Hf<sub>2</sub>Ge (space group No. 140), Si-for-Ge substitution, 1 in 8 by DFT (PBEsol) -> density of states within about 0.4 eV of the Fermi energy 0.448 states/eV per atom
RuRh<sub>3</sub> (space group No. 139) by PET-OMAD-S (machine-learned potential) -> Hill-averaged shear modulus G<sub>H</sub> 187.2 GPa, aggregate Young's modulus Y (VRH) 461.6 GPa, elastic tensor component C<sub>11</sub> 498.8 GPa, elastic tensor component C<sub>12</sub> 181.6 GPa, elastic tensor component C<sub>13</sub> 185.4 GPa, elastic tensor component C<sub>33</sub> 489.5 GPa